Relaxed structures from a DFT study of Ti on Hf's site next to Y on Hf's site in HfSiO4 (I41/amd)

They can include metastable forms, forms that only their symmetry keeps from distorting, and reference structures, such as a clean host or a free molecule. Many lattices were held, and may come from another functional. Learned potentials proposed many of the starting structures, and made any amorphous part.

A supercell with the defect (28 Hf, 120 O, 30 Si, 1 Ti and 1 Y atoms, net moment 1 μB), relaxed in HSE06:
180
Lattice="9.8718 3.2906 8.9562 3.2906 -9.8718 -8.9562 -3.2906 9.8718 -8.9562" pbc="T T T"
O -0.018 0.425 -16.797
Si -0.007 1.618 -15.679
O 1.218 -1.654 -15.247
O 1.205 1.625 -14.602
Hf 3.287 1.644 -14.177
O 3.296 -0.442 -13.76
O -0.012 3.71 -13.104
Si 3.299 -1.658 -12.684
Hf -0.002 1.635 -12.686
O 2.073 -4.988 -12.265
O 2.075 1.643 -12.275
O 4.504 1.64 -12.276
O 2.092 -1.667 -11.597
O 4.509 -1.658 -11.6
Si 3.289 -4.997 -11.19
Si 3.291 1.638 -11.195
Hf 0.003 4.918 -11.194
O 0.003 0.424 -10.782
O 6.597 0.451 -10.784
O -0.012 2.847 -10.787
O 6.589 2.873 -10.787
O 3.305 -6.243 -10.114
O 3.288 -3.787 -10.104
O 3.294 0.421 -10.117
O 3.3 2.851 -10.111
Hf 3.301 -1.662 -9.706
Si -0.004 1.637 -9.704
Si 6.606 1.664 -9.703
Hf 3.3 4.932 -9.69
Ti 3.312 -8.133 -9.573
O 1.221 -1.657 -9.288
O 5.375 -1.628 -9.289
O -1.219 4.92 -9.279
O 1.22 4.908 -9.278
O 5.423 4.936 -9.285
O 5.361 -4.916 -8.613
O 1.214 1.642 -8.632
O 5.394 1.649 -8.621
O 7.837 1.696 -8.636
O -1.225 8.228 -8.608
Hf 3.291 -4.932 -8.195
Si 6.591 -1.628 -8.209
Hf 3.299 1.638 -8.219
Si 0.002 4.924 -8.203
Si 6.651 4.939 -8.214
O 3.267 -7.032 -7.804
O 3.3 -2.867 -7.812
O 3.301 -0.443 -7.81
O 3.304 3.723 -7.8
O 3.305 6.146 -7.807
O 6.591 -2.846 -7.133
O 6.593 -0.414 -7.131
O 0.001 3.715 -7.113
O 6.616 3.725 -7.132
O -0.01 6.143 -7.127
O 6.617 6.149 -7.126
Hf 6.577 -4.932 -6.719
Si 3.297 -1.653 -6.725
Hf 0.005 1.636 -6.731
Hf 6.575 1.656 -6.712
Si 3.299 4.938 -6.717
Hf 0.015 8.225 -6.712
O 2.076 -4.938 -6.308
O 4.495 -4.948 -6.307
O 2.074 1.628 -6.35
O 8.675 1.633 -6.291
O 4.507 1.652 -6.328
O 2.081 8.224 -6.303
O 4.507 8.221 -6.305
O 2.072 -1.677 -5.664
O 4.515 -1.667 -5.651
O 8.659 -1.63 -5.641
O 4.517 4.947 -5.644
O 8.659 4.911 -5.638
O 2.076 4.965 -5.648
Si 3.279 1.64 -5.254
Si 3.285 -4.941 -5.22
Hf 6.583 -1.64 -5.226
Si 9.883 1.633 -5.198
Hf 0.009 4.928 -5.219
Hf 6.58 4.936 -5.223
Si 3.296 8.226 -5.222
O 6.575 -6.15 -4.805
O 6.577 -3.724 -4.815
O -0.042 0.413 -4.829
O 6.597 0.437 -4.818
O 0.053 2.84 -4.788
O 6.601 2.859 -4.819
O 0.002 7 -4.809
O 6.586 7.017 -4.8
O 9.783 -3.71 -4.166
O 3.274 0.383 -4.241
O 3.246 2.892 -4.232
O 3.291 -3.731 -4.142
O 9.897 0.416 -4.135
O 9.894 2.854 -4.136
O 3.301 7.019 -4.138
O 3.29 9.447 -4.147
Si -0.154 1.613 -3.752
Si 6.565 -4.935 -3.73
Hf 9.866 -1.658 -3.725
Hf 3.3 -1.645 -3.736
Si 6.635 1.647 -3.729
Hf 3.291 4.931 -3.726
Si 6.583 8.241 -3.731
O 1.216 -1.653 -3.36
O 5.373 -1.655 -3.326
O 7.794 -1.636 -3.319
O 1.206 4.918 -3.318
O 5.371 4.943 -3.322
O 7.796 4.937 -3.318
O 7.861 1.645 -2.669
O 5.357 -4.944 -2.645
O 7.768 -4.935 -2.636
O 5.47 1.652 -2.62
O 5.379 8.275 -2.638
O 7.787 8.261 -2.638
O 1 1.498 -2.547
Hf 9.832 -4.929 -2.245
Si 6.58 -1.646 -2.237
Y 3.303 1.637 -2.239
Hf 9.887 1.635 -2.225
Si 6.58 4.948 -2.237
Hf 3.294 8.251 -2.241
O 3.274 -0.541 -1.851
O 3.262 3.824 -1.851
O 3.283 -2.932 -1.797
O 9.855 -2.861 -1.825
O 9.88 -0.439 -1.821
O 3.298 6.223 -1.805
O 0.089 -0.153 -1.387
O 6.581 -2.863 -1.158
O 6.578 6.175 -1.165
O 6.582 -0.439 -1.148
O 6.587 3.742 -1.146
O 6.587 10.477 -1.12
Hf 6.585 8.244 -0.753
Si 3.281 -1.702 -0.74
Si 9.872 -1.651 -0.743
Hf 6.561 1.648 -0.743
Si 3.283 4.993 -0.747
O 11.188 -4.924 -0.319
O 8.655 1.641 -0.339
O 4.521 8.27 -0.328
O 4.495 1.645 -0.242
O 1.942 1.675 -0.224
O 4.495 -1.672 0.348
O 8.662 -1.652 0.342
O 11.092 -1.663 0.331
O 8.659 4.937 0.341
O 4.497 4.957 0.335
Hf 6.581 -1.645 0.744
Si 9.868 1.637 0.738
Hf 6.573 4.936 0.746
Si 3.238 1.651 0.774
Hf 6.598 11.486 0.83
O 6.577 7.018 1.147
O 6.588 0.426 1.161
O 6.591 2.864 1.164
O 6.598 9.435 1.162
O 3.253 0.427 1.849
O 9.866 0.422 1.817
O 9.871 2.851 1.817
O 3.259 2.865 1.856
Hf 9.869 -1.653 2.237
Si 6.575 1.643 2.236
Si 6.587 8.213 2.245
O 5.359 4.931 2.625
O 7.791 4.957 2.668
O 5.357 1.637 3.313
O 7.788 1.641 3.319
O 7.8 8.208 3.325
Hf 9.872 1.632 3.703
Si 6.553 4.94 3.725
O 9.866 -0.431 4.133
O 6.523 3.716 4.791
Hf 6.575 1.656 5.217
O 8.655 1.68 5.629
O 8.486 5.003 6.192
Si 9.889 1.733 6.67
